First-principles data

Within r2SCAN+rVV10, a (1 1 0)-oriented orthorhombic Cr2GaSe8V2 surface (Imm2) (slab thickness = 15.1 Å) (remark: doubtful: it includes the strain energy of another functional's geometry) is found to have a surface formation energy of 0.4 J/m². Within BLYP, a (1 0 0)-oriented tetragonal O3SZn4 surface (I-42m) (slab thickness = 11.9 Å) (remark: doubtful: it includes the strain energy of another functional's geometry) is found to have a surface formation energy of 1.5 J/m². a (0 1 0)-oriented monoclinic MnP2Rb2S6 surface (P21/c) (slab thickness = 6.1 Å) was studied in DFT (LDA) (remark: doubtful: it includes the strain energy of another functional's geometry), where its surface formation energy equals 0.2 J/m². a (0001)-oriented rhombohedral AuCa4Pd2 surface (R-3m) (slab thickness = 8.1 Å) was studied in vdW-DF3-opt1 (remark: doubtful: it includes the strain energy of another functional's geometry), where its surface formation energy equals 0.6 J/m². Within DFT (LDA), a (10-10)-oriented trigonal Al2CaMgPt2 surface (P-3m1) (slab thickness = 15.2 Å) (remark: doubtful: it includes the strain energy of another functional's geometry) is found to have a surface formation energy of 1.8 J/m². Within DFT-r2SCAN, a (0 0 1)-oriented orthorhombic Au2Nb surface (Cmcm) (slab thickness = 9.6 Å) (remark: doubtful: the cells may differ in a second way, such as a distortion that only some of them made, so their differences needn't come from the stated change) is found to have a surface formation energy of 1.1 J/m². a (11-20)-oriented hexagonal GeNSc2 surface (P63/mmc) (slab thickness = 8.0 Å) was studied in DFT-PBEsol, where its surface formation energy equals 1.8 J/m². The (100) surface of Ba2TaS2Se2 (I4/mmm) (7.2 Å film) was studied in rev-vdW-DF2 (remark: doubtful: it includes the strain energy of another functional's geometry), where its surface formation energy equals 0.7 J/m².